Calculated properties

Pd3As2Se4 in Pbca by PBEsol => shear elastic modulus 34 GPa, tensile modulus 92 GPa
calcite-type InBO3 in R-3c by HSE06 => computed smallest direct band-gap energy E_g,dir 5.19 eV, computed energy gap including spin-orbit interaction 4.70 eV; vs observed: band gap 5.3 eV (calcite type, powder)